Calculated properties

Q: What does ωB97M-V/SMD//B3LYP-D4 give for the intermediate in the aqueous cleavage of the Si-Cl bond of Si(SiH3)3-Cl (a cluster model of silicon after a halogen's etch) by HF2⁻ (no further explicit waters, etchant at 1 mol/L, associative path; at this point: adduct)?
A: The Wiberg bond index (WBI) for the Si-Cl bond to the departing group is 0.30, the central Si atomic charge (IAO) is 0.44 e, the IAO charge on the leaving Cl is -0.68 e and the WBI(Si–F, new bond) is 0.42.

Q: What does ωB97M-V/SMD//B3LYP-D4 give for the intermediate in the aqueous cleavage of the Si-Cl bond of Si(SiH3)3-Cl (a cluster model of silicon after a halogen's etch) by acid hydrolysis with H3O⁺ (2 further explicit waters, etchant at 1 mol/L, associative path; at this point: adduct)?
A: The Wiberg bond index (WBI) for the Si-Cl bond to the departing group is 0.21, the central Si atomic charge (IAO) is 0.34 e, the IAO charge on the leaving Cl is -0.58 e and the WBI(Si–O, new bond) is 0.47.